{"formula": "Ni4GeSi3", "sg": "R3", "xc": "r2SCAN", "density of states within about 0.2 eV of the Fermi energy [states/eV per atom]": 0.313}
{"formula": "V1 W1", "sg": "#141", "xc": "MACE-MPA-0 (machine-learned potential)", "V/N [Å3/atom]": 15.0}